DFT results

[r²SCAN] CaYSeS(11-20) surface (R3m, No. 160), 5.9 Å film: surface energy per unit area = 1.04 J m-2
[r²SCAN] Rb2TcF6 (P-3m1) (remark: doubtful: the average over energy may be far from the value at the Fermi level itself, and can even change the other way): D(E) averaged from about 0.4 eV below to about 0.4 eV above EF = 0.929 states/eV per atom
[r²SCAN0] GeS2 (P42/nmc, No. 137): computed maximum bandgap in the neighbourhood of the Fermi energy = 3.235 eV, computed energy separation between the highest filled and lowest empty states = 3.235 eV; vs measured: GeS2 (phase not stated): band gap = 3.4 eV
[PET-OMat-S (machine-learned potential)] SnGe3Se2Te2 (Cm, No. 8): average volume per atom = 27.4 Å^3/atom
[r²SCAN] Ag2TeSe4 (Pbam, No. 55), As substituting for Se (As_Se) (2-fold site), 1 in 16 (remark: doubtful: the cells may differ in a second way, such as a distortion that only some of them made, so their differences needn't come from the stated change): unit-cell edge length a = 6.118 Å, cell parameter along the b axis = 14.63 Å, cell length c = 3.939 Å, change in average atomic volume = 0.414 %
[HSE06] TaTi2O6 (P42/mnm): largest on-site spin moment = 0.379 μ_B
[LDA] MgZr2Sn (I4/mmm, No. 139): D(E) averaged from about 0.2 eV below to about 0.2 eV above EF = 0.629 states/eV per atom, mean magnitude of the group velocity on the Fermi surface = 4.128 10⁵ m/s
[PBEsol] Sc6Ru5Sn(001) surface (Immm, No. 71), 6.8 Å film: D(E) averaged from about 0.2 eV below to about 0.2 eV above EF = 1.115 states/eV per atom
[r²SCAN] Ca4Al2N (I41/amd), (110) surface, 8.5 Å film: D(E) averaged from about 0.2 eV below to about 0.2 eV above EF = 0.396 states/eV per atom
[r²SCAN] Rb2MnI6 (Fm-3m), (111) surface, 6.4 Å film: average nearest-neighbor distance = 2.952 Å, extent of the slab's atomic coordinates along the surface normal = 3.175 Å, smallest interatomic separation = 2.721 Å
[PBEsol] W3GeSi5 (Fmm2, No. 42), Nb substituting for W (Nb_W) (next to 3 Ge and 7 Si), 8.33% Nb: D(E) averaged from about 0.4 eV below to about 0.4 eV above EF = 0.188 states/eV per atom
[LDA] Cs3MgH5 (I4/mcm, No. 140), Bi substituting for Mg (Bi_Mg), 1 in 4 (remark: doubtful: it includes the strain energy of another functional's geometry): substitutional energy = 2.90 eV
[r²SCAN] Pd2In3 (P-3m1), Be substituting for Pd, 1 in 18: unit-cell edge length a = 4.574 Å, cell length c = 5.498 Å, average distance from the dopant site to its 11 nearest neighbors = 2.845 Å, change in average atomic volume = -0.251 %
[HSE06] SrMn2Si2 (Fmmm, No. 69): magnetic moment per atom = 1.69 μB per atom
[PET-MAD-S 1.6 (machine-learned potential)] Ag4Cu(100) surface (P4/nmm, No. 129), 5.7 Å film (remark: doubtful: the cells may differ in a second way, such as a distortion that only some of them made, so their differences needn't come from the stated change): surface energy per unit area = 1.16 J m-2
[PBEsol] BaCaZn2Ga2 (P-3m1): D(E) averaged from about 0.4 eV below to about 0.4 eV above EF = 0.519 states/eV per atom
[rMS-RPBEl] Ti6Pt7Al16 (Fm-3m, No. 225), Nb substituting for Ti (Nb_Ti), 1 in 6: D(E) averaged from about 0.4 eV below to about 0.4 eV above EF = 0.315 states/eV per atom
[LDA] Cu2Co2TiSnSe8 (C2/m): computed VBM–CBM gap = 0.00 eV
[r²SCAN] Ca8Y (I4/mmm, No. 139): unit-cell edge length a = 11.67 Å, cell length c = 5.530 Å, theoretical density = 1.807 g/cm^3, average nearest-neighbor distance = 3.836 Å, smallest interatomic separation = 3.822 Å
[LDA] LiNbO3-type ZnGeO3 (R3c, No. 161), B substituting for Ge (B_Ge), 1 in 8 (remark: doubtful: it includes the strain energy of another functional's geometry): substitutional energy = 0.78 eV
[PBEsol] Cs2Na2LiBr5 (C2/m): ΔHf = -1.72 eV per atom
[PBEsol] CrCo3 (P63/mmc, No. 194) (remark: doubtful): unit-cell edge length a = 4.904 Å, cell length c = 3.908 Å
[PBEsol+DMFT] Co2AlGe (Fm-3m), Ga substituting for Al, 1 in 8: maximum long-time d-shell magnetic moment in the paramagnetic phase = 0.343 μ_B, largest instantaneous d-electron local moment = 1.351 μ_B
[Stillinger-Weber (force field)] HgZnS2 (Pmc21, No. 26): average volume per atom = 22.3 Å^3/atom
[PBEsol] Ag2GeSiS4(010) surface (Pmn21, No. 31), 12.8 Å film: conduction band minimum below the vacuum level = 3.94 eV
[PBEsol] SrGa5(11-20) surface (P6/mmm, No. 191), 9.1 Å film: surface energy per unit area = 0.73 J m-2
[PET-OMAD-S (machine-learned potential)] BaAg5Ga2(010) surface (Immm, No. 71), 3.8 Å film: surface energy per unit area = 0.92 J m-2
[HSE06] TiNbAu(100) surface (P4/nmm, No. 129), 8.3 Å film: vacuum work function = 3.73 eV
[PET-OMat-S (machine-learned potential)] TaW3Se5Te3 (Pm, No. 6), neutral Ta-on-W antisite defect (Ta_W) (next to 3 Se and 3 Te), 24-atom cell, from the pure elements (remark: doubtful: it includes the strain energy of another functional's geometry): formation energy E_f = -0.58 eV
[HSE06] MgV5Ru6, (001) film, about 13 Å thick ({110} on the underlying cubic axes), with Ni for the outermost Ru: magnetic moment per atom = 0.45 μB per atom
[r²SCAN+D3(BJ)-ATM] Nb4AlGeC2 (P-6m2, No. 187), Bi substituting for Ge (Bi_Ge), 11.1% Bi: D(E) averaged from about 0.4 eV below to about 0.4 eV above EF = 0.399 states/eV per atom
[r²SCAN] SnGe2Se2Te(110) surface (Cmc21, No. 36), 5.7 Å film: surface energy per unit area = 0.08 J m-2